Simulation summary

Formula	Case	Theory	Remark	Segregation energy from a substitutional site in bulk Cu (negative if bound) (most stable site) [eV]
Ti at the Σ9 (221)[1-10] symmetric tilt grain boundary in fcc Cu	one solute atom per 0.77 nm²	RPBE	the same calculation in r2SCAN missed its lab check	-0.16